Calculated properties

[r²SCAN with HSE06's shift] amorphous ZrYON (23 at.% Zr, 18.1 at.% Y, 30.6 at.% O and 28.3 at.% N) (remark: a learned potential made the glass): theoretical Tauc bandgap Eg = 3.07 eV, refractive index at a wavelength of 633 nm = 2.467